Calculated properties

We ran hybrid DFT (HSE06) on a complex of a substitutional Mg impurity at the Al site and a substitutional Y impurity at the Al site in corundum (alumina) (charge 0, spin 1/2, about C1 symmetry, nucleus: O with 3 Al at 1.87 to 1.97 Å and 1 Mg at 2.30 Å, with the most spin) and found that its isotropic ¹⁷O hyperfine coupling a is -51.6 MHz, its axial ¹⁷O hyperfine coupling b (A∥ = a + 2b) is -98.0 MHz, its quadrupole coupling eQVzz/h of ¹⁷O is -9.96 MHz, its field-gradient asymmetry η is 0.26, its net spin on the atom (in its Voronoi cell) is 0.605 electrons and its net s spin on the atom (in its PAW sphere) is 0.011 electrons.
When Si-Si bond oxidation by H$_2$O$_2$ in water (silicon cluster model Si(SiH$_3$)F$_2$-SiH$_3$) (6 extra explicit H2O, [etchant] = 1 M, multistep oxidation pathway) is calculated with PBE0-D3(BJ)/SMD//B3LYP-D4 (remark: this method missed its lab check), the Gibbs energy of the reactant complex relative to the separated reactants (25 °C) is 28.7 kJ/mol, the Gibbs energy of the intermediate relative to the separated reactants (adduct, 25 °C) is 29.1 kJ/mol, the Gibbs energy of the second transition state relative to the separated reactants (Si-O forms, Si-Si breaks, O-O breaks and 2 H transfers, 25 °C) is 49.7 kJ/mol and the Gibbs energy of the product complex relative to the separated reactants (25 °C) is -498.2 kJ/mol.